{"compound": "La4Rh3Zn", "space_group": "Pmm2", "method": "r2SCAN meta-GGA", "remark": "metallic, and in good metals electrons carry most of the heat", "B/G": 5.10, "longitudinal wave velocity [km/s]": 3.25, "transverse sound velocity [km/s]": 1.28, "average acoustic velocity [km/s]": 1.45, "Debye temperature TD [K]": 149, "minimum lattice thermal conductivity [W m⁻¹ K⁻¹]": 0.38}